{"compound": "PdPtSn2", "space_group": "P-3m1", "method": "phonons alone in PBEsol, at 300 K", "300 K mean free path of conduction electrons [nm]": 12.4}
{"compound": "FLa₂N", "space_group": "R3̄m", "method": "phonons alone in PBEsol, at 300 K", "300 K mean free path of conduction electrons [nm]": 8.4}
{"compound": "CuSe", "space_group": "F4̄3m", "method": "phonons alone in PBEsol, at 300 K", "300 K mean free path of conduction electrons [nm]": 4.9}
{"compound": "HfTiRu2", "space_group": "Fm-3m", "method": "phonons alone in PBEsol, at 300 K", "300 K mean free path of conduction electrons [nm]": 43.8}
{"compound": "Rh₂Tc", "space_group": "P6₃/mmc", "method": "phonons alone in PBEsol, at 300 K", "300 K mean free path of conduction electrons [nm]": 5.4}
{"compound": "NSSc₂", "space_group": "P6₃/mmc", "method": "phonons alone in PBEsol, at 300 K", "300 K mean free path of conduction electrons [nm]": 7.3}
{"compound": "ZrSnTe", "space_group": "P4/nmm", "method": "phonons alone in r²SCAN, at 300 K", "300 K mean free path of conduction electrons [nm]": 15.8}
{"compound": "CeSi₂", "space_group": "P6/mmm", "method": "phonons alone in PBEsol, at 300 K", "300 K mean free path of conduction electrons [nm]": 9.2}
{"compound": "NiIrBe2", "space_group": "Fm-3m", "method": "phonons alone in PBEsol, at 300 K", "300 K mean free path of conduction electrons [nm]": 27.9}
{"compound": "LaRhSiH", "space_group": "P4/nmm", "method": "phonons alone in PBEsol, at 300 K", "300 K mean free path of conduction electrons [nm]": 5.5}
{"compound": "PtRuSc₂", "space_group": "Fm3̄m", "method": "phonons alone in PBEsol, at 300 K", "300 K mean free path of conduction electrons [nm]": 56.7}
{"compound": "Mg₃NNa", "space_group": "P6₃/mmc", "method": "phonons alone in PBEsol, at 300 K", "300 K mean free path of conduction electrons [nm]": 6.7}
{"compound": "La3RhIn5", "space_group": "P-62m", "method": "phonons alone in PBEsol, at 300 K", "300 K mean free path of conduction electrons [nm]": 4.1}
{"compound": "RaSi", "space_group": "Cmcm", "method": "phonons alone in PBEsol, at 300 K", "300 K mean free path of conduction electrons [nm]": 8.9}
{"compound": "IrLi₂Pd", "space_group": "R3̄m", "method": "phonons alone in PBEsol, at 300 K", "300 K mean free path of conduction electrons [nm]": 19.1}
{"compound": "H₃PdSr", "space_group": "Pm3̄m", "method": "phonons alone in PBEsol, at 300 K", "300 K mean free path of conduction electrons [nm]": 38.3}